1. ordered Ga1.75Al0.25O3 (P-1): r²SCAN enthalpy of formation -2.24 eV per atom
2. high-temperature tetragonal NiLa2O4(103) surface, half a plane of O termination above O and La: r²SCAN+U displacement of surface oxygen atoms away from the middle of the slab -0.03 Å